DFT results

orthorhombic Nb₆Mo₅Cu (Immm) was studied in DFT-PBEsol, where its lowest optical-branch frequency at the BZ center (negative for an imaginary mode) equals 114.1 cm-1.